Calculated properties

formula & case & theory & remark & anharmonic wavenumber (Morse estimate) [cm-1] \\
\hline
α-cristobalite SiO2(101) with 4.9 single silanols per nm² & band of the O-H stretch of hydrogen-bonded OH bonded to Si (mixed with the O-H stretch of hydrogen-bonded OH bonded to Hf and Si; one mode per cell) at the reacting site after the step O-HfI3* + H2O → O-HfI2(OH)* + HI (earlier: HfI4 binds at O-H and loses I as HI), 1.6 nm² cell & r2SCAN+rVV10 & such values missed their lab check in r2SCAN+rVV10; the product may have lower forms; rough for a hydrogen-bonded group & 3247 \\
β-Si$_{3}$N$_{4}$(0001) with NH$_{2}$ and NH coverages of 6.0 and 6.0 nm⁻² & band of the antisymmetric N-H stretch of weakly hydrogen-bonded NH2 bonded to Hf and Si (the higher in wavenumber of 2 such; one mode per cell) at the reacting site after the step N-H* + N-Hf(NH2)3* → (N)2Hf(NH2)2* + NH3 (earlier: HfCl4 binds at N-H and loses Cl as HCl, then NH3 replaces the grafted group's Cl with NH2, releasing HCl (three times)), computational cell 1.5 nm² in area & r2SCAN+rVV10 & such values missed their lab check in r2SCAN+rVV10; the product may have lower forms; rough for a hydrogen-bonded group & 3396 \\